Relaxed structures from a DFT study of a Ga vacancy near the interface of Al2SiO5 on GaN(0001)

They can include metastable forms and reference structures, such as a clean host or a free molecule. Learned potentials proposed many of the starting structures, and made any amorphous part.

A periodic cell (Al30Ga74H4N75O76Si15, charge +3), relaxed in HSE06:
274
Lattice="11.4785 0 0 -0.4415 11.47 0 0.5053 -0.5656 23.5528" pbc="T T T"
N 11.18 4.761 0.002
N 7.245 8.612 0.002
N 3.581 0.939 0.052
N 0.461 1.677 0.078
N 2.68 3.97 0.112
N 8.073 5.547 0.071
N 10.283 7.838 0.085
N 0.999 10.144 0.059
N 9.384 10.88 0.078
Ga 8.466 0.737 0.484
Ga 5.388 1.477 0.49
Ga 3.574 7.598 0.504
Ga 7.561 3.736 0.552
Ga 4.475 4.458 0.598
N 4.94 6.301 0.551
Ga 6.759 6.862 0.598
Ga 5.88 9.849 0.563
Ga 2.807 10.589 0.612
Ga 2.229 2.195 0.704
Ga 10.681 3.015 0.656
Ga 1.415 5.314 0.65
Ga 9.857 6.01 0.658
Ga 0.571 8.349 0.678
Ga 8.932 9.095 0.716
Ga -0.337 11.39 0.718
N 8.469 0.705 2.479
N 5.396 1.44 2.487
Ga 4.933 6.324 2.547
N 5.845 9.889 2.522
N 2.276 2.205 2.635
N 10.681 2.995 2.61
N 7.585 3.771 2.565
N 1.404 5.311 2.616
N 9.769 6.037 2.647
N 6.765 6.859 2.618
N 3.546 7.64 2.601
N 0.532 8.343 2.616
N 8.94 9.116 2.628
N 2.744 10.643 2.573
N -0.349 11.39 2.64
N 4.482 4.458 2.65
Ga 6.721 0.185 3.162
Ga 3.638 0.945 3.186
Ga 0.513 1.706 3.244
Ga 8.905 2.476 3.164
Ga 5.829 3.211 3.155
Ga 2.718 4.004 3.199
Ga 11.115 4.776 3.231
Ga 7.966 5.562 3.239
Ga 1.851 7.081 3.239
Ga 10.239 7.835 3.235
Ga 4.084 9.383 3.165
Ga 0.992 10.129 3.234
Ga 9.346 10.903 3.218
Ga 7.155 8.621 3.285
N 6.725 0.202 5.133
N 8.931 2.468 5.135
N 5.846 3.193 5.135
N 4.08 9.407 5.148
N 3.623 0.959 5.161
N 0.529 1.71 5.199
N 2.715 4.008 5.173
N 11.099 4.78 5.19
N 1.852 7.063 5.201
N 10.246 7.831 5.194
N 7.181 8.693 5.158
N 0.992 10.127 5.194
N 9.395 10.91 5.171
N 7.881 5.58 5.381
Ga 11.573 -0.08 5.83
Ga 8.496 0.666 5.785
Ga 5.395 1.389 5.786
Ga 2.272 2.186 5.825
Ga 10.684 2.979 5.804
Ga 7.589 3.609 5.83
Ga 1.399 5.278 5.824
Ga 9.821 6.082 5.849
Ga 0.498 8.375 5.839
Ga 8.882 9.112 5.766
Ga 5.883 9.851 5.767
Ga 2.734 10.676 5.828
Ga 4.447 4.184 5.854
Ga 3.411 7.839 5.877
N 6.753 6.098 6.014
N 6.774 6.311 7.259
N 8.514 0.651 7.745
N 5.38 1.45 7.731
N 4.502 4.459 7.715
N 3.677 7.559 7.716
N 8.976 9.084 7.748
N 5.823 9.876 7.741
N 11.595 -0.104 7.799
N 2.314 2.188 7.787
N 10.713 2.961 7.751
N 7.63 3.643 7.751
N 1.461 5.263 7.754
N 9.907 6.032 7.763
N 0.588 8.354 7.788
N 2.762 10.603 7.791
Ga 8.199 5.403 8.307
Ga 4.922 6.228 8.314
Ga 6.728 0.224 8.362
Ga 3.645 0.91 8.436
Ga 0.537 1.681 8.416
Ga 8.981 2.409 8.412
Ga 5.848 3.204 8.405
Ga 2.733 3.974 8.425
Ga 11.196 4.724 8.392
Ga 1.877 7.039 8.41
Ga 10.306 7.822 8.409
Ga 7.247 8.862 8.418
Ga 9.4 10.88 8.44
Ga 4.089 9.347 8.459
Ga 1.006 10.133 8.497
N 8.083 5.531 10.193
N 6.721 0.214 10.275
N 5.824 3.25 10.318
N 11.179 4.735 10.32
N 4.969 6.246 10.252
N 1.904 7.041 10.317
N 10.323 7.806 10.332
N 7.143 8.548 10.264
N 3.649 0.903 10.39
N 0.513 1.677 10.366
N 8.963 2.468 10.354
N 2.749 3.995 10.363
N 4.076 9.286 10.386
N 9.317 10.838 10.41
N 0.987 10.158 10.499
Ga 2.294 2.191 10.905
Ga 7.612 3.771 10.865
Ga 9.848 6.025 10.863
Ga 6.731 6.752 10.855
Ga 5.834 9.881 10.925
Ga 8.449 0.693 10.999
Ga 5.411 1.449 10.965
Ga 10.713 2.987 11.006
Ga 4.511 4.497 11.035
Ga 1.439 5.286 10.983
Ga 0.603 8.314 10.976
Ga 8.929 9.007 11.024
Ga 11.493 -0.074 11.075
Ga 3.651 7.5 11.082
Ga 2.813 10.585 11.139
H 8.907 8.621 12.497
O 6.834 6.396 12.63
O 6.049 10.347 12.614
O 7.565 3.822 12.698
O 9.78 5.649 12.683
O 8.356 1.073 12.847
O 5.468 1.808 12.805
O 2.236 2.074 12.751
O 1.158 5.457 12.848
O 3.563 7.012 12.832
O 0.983 8.168 12.776
O 11.077 0.365 12.903
O 11.112 3.146 12.886
O 4.167 4.148 12.875
O 3.308 10.44 12.89
Al 7.124 2.255 13.43
Al 0.615 1.761 13.524
Al 11.126 4.82 13.497
Al 8.186 5.428 13.502
Al 3.871 2.226 13.599
Al 2.135 6.665 13.766
Al 9.503 0.169 13.919
O 8.138 10.077 14.043
Si 6.454 10.061 14.116
Al 6.343 7.035 14.247
Si 0.543 8.814 14.204
Si 4.263 4.762 14.404
O 1.319 10.206 14.429
Si 2.856 10.796 14.382
O 10.478 8.868 14.463
O 8.114 7.028 14.574
O 5.914 8.63 14.591
O 3.462 0.894 14.651
O 5.547 5.593 14.792
O 8.763 4.469 14.852
Al 8.826 8.615 14.881
O 2.925 5.497 15.037
O 7.146 2.35 15.099
O 4.081 3.254 15.101
O 1.147 7.535 15.088
O 6.47 -0.317 15.189
O 0.769 1.678 15.186
O 11.192 5.235 15.258
O 9.719 0.724 15.499
O 3.53 10.271 15.832
Si 9.762 4.738 16.014
Al 0.083 6.744 16.443
O 8.559 9.165 16.461
Al 5.562 -0.345 16.646
Al 1.018 0.795 16.582
Si 6.671 2.414 16.58
Al 3.568 2.376 16.691
O 5.286 1.519 16.83
O 10.087 3.356 16.837
O 1.738 3.484 16.89
Al 2.728 5.017 16.887
O 9.692 6.104 16.928
O 0.731 10.549 16.88
Al 9.466 1.336 17.042
O 6.566 3.88 17.183
O 2.657 0.956 17.281
O 1.451 6.161 17.411
O 11.132 8.131 17.421
Al 2.61 10.619 17.369
O 3.871 6.585 17.497
O 7.763 1.64 17.586
O 6.739 6.806 17.568
Al 11.696 3.232 17.665
O 3.939 3.859 17.701
O 11.287 1.385 17.889
Si 8.133 9.69 17.876
O 6.533 10.168 17.852
Si 0.372 9.403 17.99
O 9.378 -0.306 18.227
Al 8.439 6.747 18.17
O 2.008 9.031 18.18
O 4.169 10.785 18.19
Si 5.308 6.895 18.253
Al 2.443 7.305 18.395
Al 5.483 4.03 18.508
O 8.407 8.419 18.863
O 11.329 4.157 19.088
O 4.895 8.209 19.106
Al 5.331 9.909 19.134
O 11.245 10.193 19.227
Al 10.738 0.144 19.272
O 8.813 5.338 19.263
O 5.363 5.611 19.335
Al 7.552 1.883 19.452
O 9.206 2.598 19.456
Si 9.8 4.145 19.634
O 6.146 2.916 19.679
O 2.208 6.934 20.02
O 7.314 0.293 20.169
O 10.678 0.932 20.913
O 5.431 10 20.951
Al 5.592 6 21.05
O 1.735 -0.358 21.332
O 1.409 2.587 21.347
O 10.189 3.887 21.268
O 2.379 4.719 21.343
O 9.437 7.245 21.316
O 6.358 7.529 21.286
O 7.694 2.363 21.38
O 2.95 9.082 21.375
O 8.093 9.822 21.354
Al 9.452 2.224 21.525
O 4.578 2.462 21.465
O 0.421 6.07 21.499
Si 2.392 6.351 21.502
O 0.263 8.644 21.473
Si 6.825 10.788 21.453
Si 6.149 2.992 21.554
Al 0.5 4.243 21.615
O 4.075 6.698 21.616
Al 7.971 8.113 21.643
Al 4.609 8.497 21.615
O 6.253 4.594 21.687
Al 0.815 1.005 21.768
Al 3.059 3.177 21.812
Si 1.53 9.611 21.834
Si 10.914 7.314 21.883
H 4.034 0.398 22.586
H 8.603 5.001 22.606
H 9.886 10.238 22.613
N 7.189 -0.349 23.235
N 9.464 1.955 23.439
N 2.302 6.54 23.396
N 6.296 2.688 23.468
N 4.641 8.786 23.516

A periodic cell (Al30Ga74H4N75O76Si15, charge +2, net moment 1 μB), relaxed in HSE06:
274
Lattice="11.4785 0 0 -0.4415 11.47 0 0.5053 -0.5656 23.5528" pbc="T T T"
N 8.099 5.497 0.046
N 7.261 8.553 0.033
N 3.599 0.895 0.06
N 0.475 1.628 0.076
N 2.698 3.923 0.1
N 10.301 7.816 0.09
N 1.018 10.107 0.069
N 9.395 10.813 0.12
Ga 8.489 0.69 0.502
Ga 5.407 1.43 0.501
Ga 7.582 3.68 0.532
Ga 3.598 7.554 0.526
Ga 4.495 4.405 0.59
Ga 1.44 5.27 0.65
Ga 9.893 5.967 0.633
N 4.96 6.252 0.557
Ga 6.786 6.791 0.617
Ga 5.908 9.79 0.608
Ga 2.824 10.551 0.632
Ga 2.244 2.153 0.707
Ga 10.697 2.972 0.654
Ga 0.593 8.308 0.692
Ga -0.325 11.346 0.735
Ga 8.935 9.032 0.775
N 8.488 0.644 2.49
N 5.419 1.38 2.493
N 7.612 3.689 2.497
N 2.288 2.158 2.636
N 10.701 2.951 2.599
N 4.504 4.389 2.626
N 1.452 5.274 2.603
N 9.852 6.006 2.57
Ga 4.959 6.251 2.554
N 6.802 6.751 2.629
N 3.585 7.594 2.612
N 0.56 8.309 2.625
N 5.884 9.801 2.603
N 2.763 10.603 2.588
N 8.902 9.037 2.716
N -0.354 11.335 2.658
Ga 5.872 3.17 3.149
Ga 6.745 0.136 3.177
Ga 3.656 0.91 3.203
Ga 8.922 2.432 3.178
Ga 2.744 3.958 3.205
Ga 11.157 4.738 3.223
Ga 4.089 9.34 3.201
Ga 0.52 1.663 3.253
Ga 8.082 5.456 3.26
Ga 1.885 7.041 3.254
Ga 10.272 7.771 3.251
Ga 7.133 8.463 3.33
Ga 1.006 10.092 3.255
Ga 9.343 10.844 3.251
N 6.75 0.135 5.147
N 8.953 2.387 5.133
N 5.887 3.174 5.118
N 8.191 5.386 5.122
N 3.647 0.943 5.17
N 0.534 1.657 5.202
N 2.762 3.978 5.172
N 11.223 4.732 5.165
N 1.921 7.05 5.21
N 10.287 7.797 5.197
N 4.08 9.404 5.171
N 0.995 10.109 5.206
N 9.337 10.798 5.204
N 7.054 8.397 5.457
Ga 7.663 3.731 5.748
Ga 11.551 -0.121 5.845
Ga 8.51 0.655 5.819
Ga 5.429 1.394 5.792
Ga 2.281 2.171 5.824
Ga 10.693 2.967 5.777
Ga 1.457 5.263 5.827
Ga 9.833 5.986 5.752
Ga 0.539 8.342 5.849
Ga 2.726 10.671 5.85
Ga 4.491 4.163 5.855
Ga 3.503 7.797 5.915
Ga 8.942 9.01 5.883
Ga 5.806 9.896 5.874
N 6.365 7.312 6.097
N 6.677 7.035 7.46
N 5.384 1.503 7.731
N 10.705 2.998 7.729
N 7.603 3.767 7.704
N 4.528 4.564 7.694
N 9.861 6.077 7.704
N 11.578 -0.07 7.804
N 8.502 0.716 7.763
N 2.316 2.238 7.782
N 1.449 5.304 7.758
N 3.634 7.621 7.773
N 0.579 8.386 7.792
N 8.963 9.135 7.807
N 5.81 9.946 7.798
N 2.746 10.651 7.806
Ga 8.062 5.593 8.153
Ga 4.958 6.349 8.34
Ga 6.727 0.263 8.389
Ga 3.645 0.961 8.431
Ga 0.525 1.725 8.401
Ga 8.948 2.511 8.374
Ga 5.857 3.277 8.372
Ga 2.744 4.036 8.41
Ga 11.151 4.776 8.351
Ga 1.865 7.079 8.424
Ga 10.292 7.844 8.392
Ga 7.18 8.713 8.396
Ga 4.071 9.4 8.493
Ga 0.988 10.166 8.501
Ga 9.368 10.917 8.456
N 8.036 5.615 10.111
N 6.712 0.275 10.299
N 8.945 2.538 10.327
N 5.806 3.307 10.294
N 11.159 4.785 10.29
N 4.946 6.306 10.285
N 1.888 7.091 10.334
N 10.31 7.846 10.317
N 7.134 8.62 10.309
N 3.639 0.958 10.385
N 0.504 1.725 10.357
N 2.738 4.044 10.353
N 4.066 9.345 10.42
N 9.306 10.901 10.418
N 0.973 10.201 10.504
Ga 7.594 3.855 10.809
Ga 9.806 6.065 10.803
Ga 2.283 2.242 10.895
Ga 6.715 6.822 10.861
Ga 5.841 9.938 10.944
Ga 8.445 0.766 10.982
Ga 5.401 1.513 10.954
Ga 10.697 3.04 10.974
Ga 4.5 4.555 11.02
Ga 1.416 5.333 10.959
Ga 0.576 8.355 10.98
Ga 8.916 9.06 11.014
Ga 11.481 -0.027 11.063
Ga 3.635 7.554 11.1
Ga 2.8 10.644 11.137
H 9.018 8.703 12.497
O 9.761 5.684 12.639
O 6.826 6.431 12.633
O 5.986 10.407 12.649
O 7.554 3.872 12.658
O 8.353 1.126 12.84
O 5.456 1.863 12.801
O 2.231 2.109 12.75
O 1.144 5.505 12.833
O 0.961 8.224 12.788
O 11.069 0.404 12.897
O 11.106 3.186 12.868
O 4.153 4.2 12.865
O 3.547 7.081 12.858
O 3.275 10.567 12.9
Al 7.12 2.312 13.407
Al 0.602 1.8 13.51
Al 11.107 4.865 13.459
Al 8.179 5.463 13.473
Al 3.864 2.276 13.59
Al 2.115 6.705 13.764
Al 9.492 0.203 13.899
O 8.124 10.111 14.024
Si 6.441 10.098 14.127
Al 6.346 7.068 14.246
Si 0.534 8.862 14.22
Si 4.254 4.81 14.393
Si 2.838 10.872 14.4
O 10.476 8.927 14.506
O 1.312 10.256 14.452
O 8.12 7.058 14.566
O 5.919 8.66 14.604
O 3.448 0.974 14.703
O 8.75 4.494 14.822
O 5.534 5.639 14.799
Al 8.814 8.653 14.866
O 2.907 5.526 15.028
O 7.125 2.374 15.084
O 4.09 3.303 15.091
O 1.135 7.572 15.096
O 6.484 -0.302 15.233
O 0.75 1.67 15.174
O 11.177 5.262 15.231
O 9.706 0.727 15.492
O 3.52 10.315 15.834
Si 9.752 4.748 15.985
Al 0.077 6.75 16.435
O 8.521 9.186 16.448
Al 0.996 0.77 16.561
Al 3.543 2.356 16.635
Si 6.657 2.412 16.569
Al 5.549 -0.333 16.666
O 5.269 1.52 16.828
O 10.079 3.359 16.796
O 1.728 3.482 16.832
Al 2.722 5.006 16.866
O 9.683 6.099 16.919
O 0.718 10.529 16.89
Al 9.451 1.327 17.037
O 6.549 3.871 17.188
O 2.629 0.948 17.282
O 1.446 6.155 17.4
O 11.12 8.115 17.444
Al 2.594 10.619 17.378
O 3.867 6.562 17.493
O 7.745 1.626 17.575
Al 11.689 3.222 17.61
O 6.741 6.786 17.579
O 3.912 3.829 17.693
O 11.275 1.377 17.864
Si 8.126 9.683 17.879
O 6.527 10.164 17.895
Si 0.365 9.387 18.004
O 9.374 -0.313 18.224
Al 8.444 6.727 18.171
O 2.004 9.015 18.186
O 4.156 10.768 18.205
Si 5.305 6.859 18.251
Al 2.441 7.285 18.396
Al 5.453 3.985 18.506
O 8.42 8.403 18.849
O 11.338 4.141 19.04
O 4.887 8.17 19.11
Al 5.308 9.865 19.138
O 11.241 10.188 19.235
Al 10.738 0.144 19.258
O 8.828 5.314 19.261
O 5.354 5.574 19.331
O 9.228 2.569 19.41
Al 7.569 1.873 19.452
Si 9.821 4.116 19.608
O 6.136 2.871 19.669
O 2.217 6.911 20.024
O 7.396 0.302 20.24
O 10.697 0.913 20.901
O 5.461 9.976 20.949
Al 5.589 5.973 21.043
O 10.224 3.847 21.237
O 1.756 -0.392 21.334
O 1.43 2.549 21.336
O 2.402 4.687 21.334
O 9.457 7.215 21.322
O 6.375 7.494 21.296
O 7.729 2.422 21.355
O 2.982 9.067 21.39
O 8.115 9.768 21.38
Al 9.474 2.193 21.52
O 4.583 2.399 21.453
O 0.44 6.04 21.509
Si 2.405 6.32 21.505
O 0.292 8.613 21.471
Si 6.859 10.748 21.476
Si 6.149 2.954 21.552
Al 0.525 4.205 21.614
O 4.085 6.682 21.616
Al 4.634 8.473 21.64
O 6.201 4.557 21.69
Al 7.988 8.065 21.676
Al 0.831 0.969 21.766
Al 3.077 3.136 21.803
Si 1.555 9.583 21.845
Si 10.935 7.291 21.891
H 4.053 0.355 22.594
H 8.616 4.962 22.581
H 9.892 10.149 22.657
N 7.21 -0.408 23.264
N 9.488 1.896 23.418
N 6.31 2.632 23.443
N 2.324 6.504 23.399
N 11.716 4.145 23.532
N 4.669 8.749 23.544

A periodic cell (Al30Ga74H4N75O76Si15, charge +2, net moment 1 μB), relaxed in HSE06:
274
Lattice="11.4785 0 0 -0.4415 11.47 0 0.5053 -0.5656 23.5528" pbc="T T T"
N 11.169 4.774 0.003
N 7.24 8.639 0.01
N 3.571 0.952 0.056
N 0.451 1.69 0.08
N 2.672 3.98 0.11
N 8.067 5.566 0.081
N 10.273 7.85 0.088
N 0.986 10.155 0.066
N 9.373 10.901 0.077
Ga 8.453 0.756 0.491
Ga 5.377 1.497 0.502
N 4.94 6.31 0.533
Ga 3.566 7.605 0.518
Ga 7.554 3.761 0.58
Ga 4.47 4.466 0.603
Ga 6.759 6.884 0.608
Ga 5.862 9.863 0.569
Ga 2.798 10.598 0.619
Ga 2.219 2.208 0.715
Ga 10.669 3.029 0.663
Ga 1.405 5.322 0.656
Ga 9.848 6.023 0.676
Ga 0.565 8.357 0.681
Ga 8.93 9.114 0.724
Ga -0.346 11.405 0.728
N 8.461 0.725 2.48
N 5.389 1.461 2.488
Ga 4.932 6.335 2.545
N 5.835 9.908 2.52
N 0.089 -0.063 2.643
N 2.272 2.223 2.641
N 10.673 3.01 2.614
N 7.578 3.799 2.581
N 4.478 4.47 2.64
N 1.398 5.321 2.619
N 6.758 6.88 2.621
N 3.54 7.646 2.592
N 0.532 8.354 2.615
N 8.942 9.135 2.629
N 2.739 10.656 2.575
N 9.759 6.053 2.658
Ga 6.714 0.203 3.171
Ga 3.634 0.959 3.197
Ga 8.895 2.497 3.185
Ga 5.825 3.228 3.177
Ga 2.718 4.021 3.219
Ga 11.105 4.792 3.249
Ga 1.847 7.091 3.249
Ga 10.238 7.849 3.246
Ga 4.077 9.391 3.171
Ga 0.986 10.141 3.242
Ga 9.341 10.924 3.227
Ga 0.508 1.723 3.258
Ga 7.953 5.593 3.295
Ga 7.153 8.644 3.289
N 6.718 0.223 5.13
N 8.919 2.494 5.146
N 5.845 3.21 5.142
N 7.197 8.748 5.148
N 4.074 9.405 5.142
N 3.623 0.968 5.164
N 0.535 1.732 5.207
N 2.738 4.036 5.187
N 11.087 4.8 5.201
N 1.859 7.071 5.204
N 10.256 7.845 5.192
N 0.989 10.139 5.196
N 9.399 10.941 5.168
N 7.853 5.615 5.434
Ga 11.574 -0.062 5.842
Ga 8.489 0.689 5.791
Ga 5.395 1.412 5.799
Ga 2.285 2.209 5.835
Ga 10.675 2.994 5.815
Ga 7.583 3.679 5.843
Ga 1.394 5.288 5.835
Ga 0.503 8.382 5.848
Ga 8.902 9.137 5.77
Ga 5.874 9.871 5.77
Ga 2.735 10.681 5.831
Ga 4.486 4.251 5.877
Ga 9.78 6.104 5.861
Ga 3.428 7.831 5.893
N 6.69 6.185 6.068
N 6.8 6.571 7.436
N 8.51 0.651 7.742
N 5.389 1.429 7.74
N 4.513 4.459 7.742
N 3.683 7.533 7.725
N 8.973 9.069 7.731
N 5.831 9.836 7.725
N 11.583 -0.112 7.805
N 2.315 2.186 7.794
N 10.708 2.956 7.759
N 7.622 3.654 7.768
N 1.453 5.256 7.763
N 9.88 6.022 7.775
N 0.595 8.344 7.792
N 2.759 10.596 7.788
Ga 7.188 8.532 8.196
Ga 6.737 0.16 8.349
Ga 8.137 5.432 8.326
Ga 4.99 6.23 8.337
Ga 3.65 0.902 8.434
Ga 0.53 1.673 8.417
Ga 8.966 2.41 8.411
Ga 5.853 3.187 8.413
Ga 2.74 3.976 8.428
Ga 11.177 4.726 8.393
Ga 1.89 7.029 8.414
Ga 10.298 7.817 8.397
Ga 4.097 9.331 8.441
Ga 9.363 10.839 8.427
Ga 1.002 10.128 8.496
N 7.137 8.484 10.148
N 8.088 5.506 10.226
N 6.721 0.187 10.267
N 5.826 3.226 10.331
N 11.18 4.722 10.326
N 4.966 6.224 10.284
N 1.908 7.026 10.323
N 10.327 7.791 10.328
N 3.649 0.888 10.389
N 0.512 1.662 10.37
N 8.963 2.448 10.358
N 2.748 3.977 10.37
N 4.073 9.266 10.373
N 9.313 10.818 10.402
N 0.991 10.147 10.501
Ga 5.873 9.82 10.837
Ga 2.294 2.172 10.903
Ga 7.615 3.753 10.872
Ga 9.847 6.013 10.864
Ga 6.735 6.741 10.866
Ga 8.447 0.669 10.98
Ga 5.415 1.42 10.958
Ga 10.711 2.973 11.003
Ga 4.513 4.48 11.035
Ga 1.44 5.272 10.978
Ga 0.603 8.301 10.966
Ga 8.882 8.975 10.954
Ga 11.485 -0.095 11.063
Ga 3.66 7.483 11.085
Ga 2.829 10.567 11.133
H 8.809 8.595 12.437
O 6.838 6.383 12.648
O 6.071 10.201 12.559
O 7.572 3.802 12.71
O 9.79 5.639 12.694
O 8.341 1.044 12.836
O 5.466 1.783 12.808
O 2.239 2.056 12.755
O 3.576 7.008 12.847
O 1.014 8.16 12.769
O 11.077 0.354 12.902
O 11.115 3.133 12.892
O 4.169 4.133 12.884
O 1.17 5.444 12.853
O 3.325 10.466 12.895
Al 7.122 2.231 13.423
Al 0.616 1.747 13.524
Al 11.137 4.808 13.495
Al 8.192 5.413 13.502
Al 3.873 2.217 13.598
Al 2.142 6.659 13.76
Al 9.501 0.16 13.904
O 8.142 10.07 14.037
Si 6.455 10.03 14.078
Si 0.558 8.807 14.188
Al 6.356 7.025 14.261
Si 4.27 4.757 14.408
O 10.489 8.866 14.415
O 1.338 10.193 14.435
Si 2.87 10.799 14.389
O 8.13 7.019 14.583
O 5.942 8.619 14.643
O 3.46 0.898 14.676
O 5.551 5.587 14.808
O 8.759 4.471 14.872
Al 8.842 8.61 14.852
O 2.931 5.488 15.049
O 6.441 -0.311 15.106
O 7.172 2.346 15.093
O 4.096 3.247 15.104
O 1.15 7.527 15.082
O 0.774 1.677 15.19
O 11.198 5.228 15.261
O 9.713 0.729 15.482
O 3.549 10.269 15.838
Si 9.77 4.743 16.02
Al 0.098 6.747 16.439
O 8.644 9.172 16.442
Al 5.607 -0.378 16.614
Al 1.064 0.828 16.598
Si 6.697 2.416 16.571
Al 3.636 2.36 16.685
O 5.325 1.508 16.818
O 10.087 3.362 16.856
O 1.725 3.495 16.923
Al 2.731 5.007 16.889
O 9.716 6.108 16.94
O 0.77 10.579 16.89
Al 9.487 1.345 17.023
O 6.59 3.879 17.178
O 2.696 0.976 17.306
O 1.466 6.165 17.41
O 11.171 8.146 17.412
Al 2.655 10.634 17.385
O 3.893 6.627 17.532
O 7.784 1.637 17.577
O 6.754 6.808 17.566
Al 11.69 3.245 17.695
O 3.965 3.865 17.689
Si 8.161 9.697 17.836
O 6.561 10.168 17.764
O 11.298 1.394 17.897
Si 0.402 9.421 17.983
O 9.387 -0.296 18.227
Al 8.448 6.756 18.167
O 2.035 9.047 18.191
O 4.221 10.804 18.187
Si 5.335 6.944 18.278
Al 2.446 7.314 18.396
Al 5.51 4.058 18.502
O 8.416 8.436 18.842
O 11.307 4.147 19.129
O 4.991 8.28 19.122
Al 5.429 10.016 19.162
O 11.259 10.199 19.221
Al 10.751 0.147 19.266
O 8.803 5.344 19.264
O 5.388 5.634 19.345
Al 7.52 1.826 19.432
O 9.164 2.595 19.493
O 6.159 2.92 19.669
Si 9.769 4.142 19.653
O 7.14 0.187 20.047
O 2.202 6.933 20.019
O 10.669 0.929 20.912
O 5.379 9.994 21.011
Al 5.624 5.984 21.07
O 1.738 -0.353 21.339
O 1.393 2.593 21.345
O 10.146 3.889 21.29
O 2.354 4.726 21.343
O 9.418 7.277 21.318
O 6.36 7.527 21.311
O 8.054 9.86 21.336
O 7.644 2.18 21.369
O 2.919 9.037 21.394
Al 9.428 2.213 21.526
O 4.57 2.499 21.453
Si 6.156 2.975 21.549
O 0.389 6.078 21.491
Si 2.397 6.359 21.502
O 0.237 8.662 21.479
Si 6.766 10.8 21.461
Al 0.474 4.256 21.615
O 4.084 6.673 21.605
Al 4.594 8.48 21.614
O 6.347 4.576 21.653
Al 7.958 8.147 21.657
Al 0.808 1.009 21.774
Al 3.041 3.19 21.814
Si 1.515 9.612 21.844
Si 10.896 7.326 21.886
H 4.022 0.406 22.591
H 8.596 5.016 22.616
H 9.882 10.26 22.613
N 7.171 -0.327 23.235
N 9.448 1.974 23.44
N 2.296 6.548 23.39
N 6.296 2.704 23.46
N 4.626 8.787 23.519
